DFT results

Formula & Symmetry & Case & Theory & Remark & Result \\
\hline
gas-phase Cl⁺ formation via e⁻ + RhCl → Rh + Cl⁺ + 2e⁻ & - & - & B2GP-PLYP-D3(BJ)//ωB97X-D3(BJ) & not checked against measurements; a ground state's spin is unsure; an atom's spin-orbit lowering may be too small & E$_{th}$ (thermochemical, 0 K) 16.36 eV \\
SiH2(NHtBu)2 adsorbed on fluorinated monoclinic HfO2(-111), with 18.3 F per nm² & - & coverage 0.76 per nm², intact & r2SCAN+rVV10 & not checked against measurements; the surface is metastable, as it has a lower form; a bond of the surface opens & E$_{ads}$ (negative for stable adsorption) -1.14 eV \\
HNMe2 adsorbed on bare GaN(10-10) & - & coverage 1.01 per nm², intact & r2SCAN+rVV10 & - & surface distortion energy 0.22 eV; energy cost of distorting the adsorbate from its free geometry to its adsorbed geometry 0.07 eV; interaction energy of the deformed adsorbate and surface -2.31 eV; E$_{ads}$,nl (nonlocal dispersion part of the adsorption energy) -0.31 eV \\
H atom loss from gaseous CuH$_2$ to form CuH & - & - & r2SCAN-D4//ωB97X-D3(BJ) & not checked against measurements; the double hybrid and the other functionals disagree & bond dissociation energy at 0 K 1.61 eV \\
surface reaction SiHCl_ads → SiH_ads + Cl_ads on single-crystal Mo(321) & - & - & harmonic transition-state theory on optB88-vdW//rev-vdW-DF2 & the same calculation in rev-vdW-DF2 missed its lab check on barriers & log10 of the forward rate constant in s⁻¹ at 200 °C 11.2; log10 of the forward rate constant in s⁻¹ at 300 °C 11.4; log10 of the forward rate constant in s⁻¹ at 400 °C 11.5; log10(k$_{rev}$/s⁻¹) at 300 °C, per site at unit coverages 1.0 \\
free pair of neutral technetium and osmium atoms & - & lowest electronic state found, spin-unrestricted & scalar-relativistic r2SCAN & - & expectation value of the total spin-squared operator S² at r = 1.4 Å 3.76; expectation value of the total spin-squared operator S² at r = 1.5 Å 3.77; expectation value of the total spin-squared operator S² at r = 1.6 Å 3.77; expectation value of the total spin-squared operator S² at r = 1.8 Å 3.78; expectation value of the total spin-squared operator S² at r = 2 Å 3.80 \\
4H-SiC & - & pair made of interstitial hydrogen and a chlorine substitutional on carbon, in its lowest form at each charge & r²SCAN & not checked against measurements & lowest principal value of the defect elastic dipole, q = +2, Fermi energy at the valence-band maximum (expansion positive) 13.0 eV; elastic dipole tensor, middle principal component, q = +2, E$_F$ at VBM, positive if the defect expands the lattice 21.6 eV; P$_1$ in the +2 charge state for E$_F$ = E$_v$ (elastic dipole principal values ordered P$_1$ ≥ P$_2$ ≥ P$_3$, positive for dilatation of the crystal) 22.8 eV \\
AbA/CaC/AcA/CbC-stacked 4-layer MoSe$_2$ & - & sites lettered from the bottom, anions in capitals & HSE06-D3(BJ) on r2SCAN+rVV10 geometries & not checked against measurements & electrostatic potential difference (vacuum above minus vacuum below) 0.0 mV; out-of-plane 2D polarization (positive upward) 0.000 pC/m \\
the aqueous cleavage of the Ta-N bond of TaO(OH)2-NHTaO(OH)2 (a cluster model of the oxidised surface of a nitride of Ta) by water & - & 3 further explicit waters, in pure water, hydrolysis & B3LYP-D4/C-PCM & this method missed its lab check; the metal has fewer neighbors than in many solids, so may react far more easily than its film; the metal may hold too few waters; ωB97M-V's barriers on metals are below measured ones; forms with a further bridge, which can be much lower, were left out & Gibbs free energy increase at 25 °C between the two points that define the ωB97M-V barrier 36.0 kJ/mol \\
polar o-phase (Pca21) Hf$_{0.5}$Zr$_{0.5}$O$_2$ (101) film with 8 layers of metal ions and vacuum on both sides & - & polar axis c, Hf and Zr in alternate planes, with 3 × (O replaced by 2 F) on each face per 37 Å² cell & r2SCAN+rVV10 & not checked against measurements & CN_eff (cation layer 7 from the polarization's positive face) 6.3; CN_eff (cation layer 8 from the polarization's positive face) 6.2 \\
AlN & P6$_3$mc, #186 & wurtzite structure, in uniaxial strain normal to (0001), lateral lattice held & RPBE & - & true stress σ at a tensile strain of 16.5% 33.5 GPa; true stress σ at a tensile strain of 18% 30.7 GPa \\
COOH(ads) on TiSi$_2$(021) (C49 structure, Si termination, a < c < b) & - & - & rev-vdW-DF2 & this method missed its lab check & formation energy relative to H$_2$O(g), CH$_4$(g) and H$_2$(g) 1.06 eV \\
the reaction CH3Cl* → CH3* + Cl* on Ru/Si-terminated CsCl-type RuSi(110) & - & - & harmonic transition-state theory on RPBE//rev-vdW-DF2 & - & log10(k$_{rev}$/s⁻¹) at 300 °C, per site at unit coverages -0.8; common logarithm of the reaction probability per molecule striking the surface from the gas at 300 °C -13.8 \\
amorphous indium gallium oxide with an atomic In:Ga ratio of 2:1 & - & O atom (bonded to 3 In and 1 Ga at 1.82 to 2.38 Å), defect-free, quenched sample 2 & HSE06 on r2SCAN geometries & such values missed their lab check; a learned potential made the glass; the sign means little, as η is near 1 & C_Q(¹⁷O) -3.04 MHz \\
(2,4-dimethylpentadienyl)(ethylcyclopentadienyl)ruthenium adsorbed on bare monoclinic WO3(001) & - & coverage 0.92 per nm², intact & r2SCAN+rVV10 & not checked against measurements; the gap nearly closes, so it's sensitive to the cell and method & E$_{ads}$ (negative for stable adsorption) -1.49 eV \\
Ta$_2$N & P$\bar{3}$1m, #162 & aluminum substitutional on tantalum & PBEsol on r2SCAN geometries & not checked against measurements & defect formation energy of dissolved Al, chemical potentials fixed by bulk Al and bulk Ta 1.37 eV \\
Si–N bond-breaking reaction between H$_3$PO$_4$ and Si(OH)$_2$-NH in the Si3N4 model ring Si(OH)$_2$NH(SiH$_2$NH) under aqueous conditions & - & 3 further explicit waters, etchant at 1 mol/L, associative path & PBE0-D3(BJ)/SMD//B3LYP-D4 & this method missed its lab check; the change with temperature is unreliable; rough, as its top isn't a saddle; ωB97M-V's Si-N barriers are far below those from measured etch rates & log10 of the per-bond transition state theory rate in s⁻¹ at 80 °C in 1 M etchant 10.6; log10 of the per-bond transition state theory rate in s⁻¹ at 160 °C in 1 M etchant 9.1 \\
hcp Ru(0001) / Ir2Si-terminated MnP-type IrSi(101) junction & - & listed from the bottom up, matched at 12:3 surface cells, strained by up to 2.1%, close-packed rows parallel & PBEsol + Landauer transport & the same calculation in r2SCAN missed its lab check on sharp joins of pure metals; an idealized interface; may not be converged & RA 5.14 fΩ m²; average probability that an electron coming from the lower Ru is reflected 92.1 %; averaged electron reflection probability from the overlying IrSi side 41.6 %; Landauer G/A 0.1299 ×10¹⁵ S/m² \\
Ru(0001)-mediated dissociation AlH(N(CH$_3$)$_3$)_ad → Al(N(CH$_3$)$_3$)_ad + H_ad & - & - & r2SCAN+rVV10//rev-vdW-DF2 & the same calculation in rev-vdW-DF2 missed its lab check & E$_a$ from the adsorbed reactant 0.09 eV \\
amorphous oxide with a metal composition of In:Ga:Zn = 1:4:1 & - & O atom (bonded to 1 In and 2 Ga; 3.33 Å from the defect) at an O vacancy (charge 0; the missing O was bonded to 1 In and 2 Ga; nearest metals Ga at 1.6 Å, Ga at 1.7 Å, In at 2.0 Å, Ga at 3.0 Å and Ga at 3.3 Å) & LAK on r2SCAN geometries & such values missed their lab check; a learned potential made the glass & C_Q(¹⁷O) 4.62 MHz \\
gas-phase reaction ZnMe → Zn + Me & - & - & PBE0-D3(BJ) & - & BDE_298 74.5 kJ/mol; reaction entropy at 298 K and 1 bar 101 J/(mol K) \\
amorphous In-Ga oxide (In:Ga = 1:2) & - & In atom (bonded to 6 O; 2.39 Å from the defect) at an O vacancy (charge +2; the missing O was bonded to 2 In and 1 Ga; nearest metals Ga at 2.1 Å, In at 2.4 Å, In at 2.7 Å, Ga at 3.0 Å and Ga at 3.4 Å) & r²SCAN & not checked against measurements; a learned potential made the glass; without the cell's charged background, about 0.2 eV higher per unit of positive charge; with the core hole its sign may differ & initial-state In 1s core-level shift (CLS) from the mean In binding energy in the defect-free film 0.63 eV; initial-state In 1s core-level shift (CLS) from the same atom's binding energy in the pristine structure 0.34 eV \\
amorphous oxide with a metal composition of In:Ga:Zn = 5:1:6 & - & O atom (bonded to 2 In and 1 Zn; to 2 In and 2 Zn without the defect; 2.91 Å from the defect) at an O vacancy (charge 0; the missing O was bonded to 2 In and 1 Ga; nearest metals Ga at 1.5 Å, In at 1.8 Å, Zn at 3.2 Å, In at 3.3 Å and Zn at 3.4 Å) & r²SCAN & not checked against measurements; a learned potential made the glass; includes a lasting rearrangement of the glass; with the core hole its sign may differ & initial-state O 1s core-level shift (CLS) from the mean O binding energy in the defect-free film -0.12 eV; initial-state O 1s core-level shift (CLS) from the same atom's binding energy in the pristine structure -0.47 eV \\
amorphous indium zinc oxide with an atomic In:Zn ratio of 2:1 & - & In atom (bonded to 6 O; 3.07 Å from the defect) at interstitial H (charge -1; as a hydroxyl; nearest metals Zn at 2.2 Å, In at 2.6 Å, Zn at 2.9 Å, In at 3.1 Å and In at 3.1 Å) & HSE06 on r2SCAN geometries & such values missed their lab check, which had only other elements; a learned potential made the glass; the structure isn't a minimum in HSE06; it may ionize in a larger cell; metals trap two of the electrons, and in HSE06 such forms are almost never as stable as charge +1; includes a lasting rearrangement of the glass & ¹¹⁵In NQCC (C_Q) -133 MHz \\
a 3-atom Sn cluster on bare tetragonal W2N(001), of the β-Mo2N type & - & lowest form found, unreacted with the surface & r2SCAN+rVV10 & this method missed its lab check; the slab's magnetism may be an artefact; the surface is metastable, as it has a lower form & energy gain per atom on clustering of isolated adatoms (positive if clustering is favourable) -0.35 eV; adatom detachment energy (one atom, final state an isolated adatom) 0.01 eV; energy released per atom on forming the adsorbed cluster from free gas-phase atoms (positive if exothermic) 4.59 eV \\
structurally distorted (100)-oriented cubic TaN with a bare surface & - & O atom (in C5H7O; bonded to C, and to Ta of the surface) of reacted acetylacetone (enol) (split into C5H7O (on Ta) and OH (on Ta)), coverage 0.65 per nm² & r2SCAN+rVV10 & the thin slab distorts; the surface is metastable, as it has a lower form; other products may be lower & O-C bond distance 1.30 angstrom; d(O–Ta_surf) 2.01 angstrom; vertical offset Δz from the highest non-H atom of the pre-adsorption surface 1.5 angstrom \\
dissociative attachment process e + CH$_2$F$_2$ → H⁻ + CHF$_2$ in the gas phase & - & - & r2SCAN-D4//ωB97X-D3(BJ) & not checked against measurements & E$_{th}$ (thermochemical, 0 K) 3.38 eV \\
wet-etch step in which H$_2$SO$_4$ in water breaks the Si-O bond of the SiO$_2$ cluster model Si(OSiH$_3$)$_2$F-OSiH$_3$ & - & 3 further explicit waters, etchant at 1 mol/L, its parts already together, associative path & ωB97M-V/SMD//B3LYP-D4 & this method missed its lab check & electronic energy of the reactant complex relative to the isolated reactants -42.3 kJ/mol; ΔE$_{elec}$ of TS1 (Si-O formation) vs. separated reactants -6.4 kJ/mol; electronic energy of intermediate 1 (adduct) referenced to the infinitely separated reactants -17.4 kJ/mol; electronic energy of TS2 (H transfer) relative to the separated reactants 8.4 kJ/mol; ΔE$_{el}$(separated reactants → adduct IM2) -0.9 kJ/mol; electronic energy change from the separated reactants to transition state 3 (Si-O bond dissociation) -3.0 kJ/mol \\
surface reaction SiH$_3$Cl* → SiH$_3$* + Cl* on the Si-terminated MnP-type RhSi(011) surface (axes b < a < c) & - & - & r2SCAN+rVV10//rev-vdW-DF2 & not checked against measurements & reaction energy for separately adsorbed reactants and products -1.23 eV \\
amorphous SiO2 with 4.1 OH per nm² & - & reaction O-[C4H12NSi]* + Hf(OiPr)4 → O-Hf(OiPr)3* + [C4H12NSi]OiPr (Hf(OiPr)4 = tetraisopropoxohafnium) at a full inhibitor layer of bis(dimethylamino)dimethylsilane (bound by SiMe2(NMe2)2 + H* → SiC4H12N* + C2H7N; 2.1 per nm²), less one molecule per cell,, 1.45 nm² cell, gas at 10 Pa & transition-state theory on HSE06-D3(BJ)//r2SCAN+rVV10 & not checked against measurements; an unconfirmed saddle; crowded by its periodic images; one patch of a glass that a learned potential made; the reference layer relaxed to a lower form; the slab has a lower form; with estimated vibrations & log₁₀ of the net reaction rate per surface site (s⁻¹) at 150 °C, side reactions ignored -12.1; log₁₀ of the net reaction rate per surface site (s⁻¹) at 250 °C, side reactions ignored -10.7; log₁₀ of the net reaction rate per surface site (s⁻¹) at 350 °C, side reactions ignored -9.7 \\
reaction RhClBr⁺(g) → RhCl(g) + Br⁺(g) & - & - & ωB97M-V//ωB97X-D3(BJ) & not checked against measurements; a ground state's spin is unsure & dissociation energy at 0 K 4.21 eV \\
gas-phase reaction Zr(GeH3)(NMe2)3 → Zr(NMe2)3 + GeH3 & - & - & CCSD(T)//PBE0-D3(BJ) & not checked against measurements & BDE_298 288.7 kJ/mol \\